Computed values

[PBEsol] Z-phase CrNNb(1 1 0) slab, 6.4 Å film: DOS within ~0.2 eV of E_F = 0.639 states/eV per atom
[MACE-MPA-0 (machine-learned potential)] GaLiSe4Zn2 in I-42m, tetragonal, substitutional Sn on the Ga site, 1 in 4: substitution energy = 1.2 eV
[rev-vdW-DF2] HfZr3Se8 in P1 (remark: doubtful: it includes the strain energy of another functional's geometry): excess enthalpy over a mechanical mixture of Pca21 ZrSe2 and Pca21 HfSe2 = -0.088 meV/atom
[rVV10] Hf2Ti2S5Se3 in P3m1, Nb substituting for Hf (site 1 of 2), 1 in 8: substitution energy = 1.6 eV
[HSE06] ZrTi3Se8, sheet: ionization potential (IP) = 5.6 eV
[PET-OMat-S (machine-learned potential)] RuSn3Sr in I4mm, tetragonal: volume = 27 Å3/atom
[MVS] Hf3PTe3(0 1 0) slab in P21/m, monoclinic, 9.6 Å film: workfunction = 4.2 eV
[r²SCAN] chalcopyrite BCuS2, substitutional Na on the Cu site, 1 in 10: unit cell dimension a = 5.054 angstrom, c-axis lattice parameter = 8.975 angstrom, ⟨d_NN⟩ (dopant site, 4-fold coordination) = 2.463 angstrom, change in average atomic volume = 1.935 %
[HSE06] CoFeMnNi(11-20) slab in P3m1, trigonal, 6.1 Å film: net magnetic moment μ = 2.4 μB per atom
[HSE06] CdS2Zn in Cm, monoclinic: minimum distance between any two atoms = 2.344 angstrom
[LDA] Co2B (dicobalt boride) in I4/mcm, tetragonal, substitutional P on the B site, 1 in 8: DOS within ~0.4 eV of E_F = 1.116 states/eV per atom, spin polarization P close to the Fermi level = -35.82 %, net μ_spin per cell = 10.79 Bohr magnetons, largest local magnetic moment (spin contribution) = 0.784 Bohr magnetons
[PET-MAD-S 1.6 (machine-learned potential)] Au3CuGa2 in Pmmn, orthorhombic: Hill-averaged shear modulus G_H = 18.09 GPa, E_VRH = 51.12 GPa, ν_H = 0.413, longitudinal sound velocity v_l (polycrystalline) = 3.013 km/s, polycrystalline transverse sound velocity = 1.160 km/s, θ_D from the mean sound velocity = 154.3 K